First-principles data

Calculations on a neutral Pb-on-Se antisite in Pb2SSe in R-3m (52-atom cell) with r2SCAN meta-GGA (remark: doubtful: the moment doesn't fit the electron count, so bands are partly filled on this k-mesh) yield a net spin magnetisation per cell of 1 μ_B and a largest atomic spin magnetic moment of 0.206 μ_B.
Calculations on a silver dopant on a cadmium site in zinc-blende cadmium(II) selenide in F-43m (site fraction 1/16) with RPBE (remark: doubtful) yield a net spin magnetisation per cell of 0.002 μ_B and a largest atomic spin magnetic moment of 0.000 μ_B.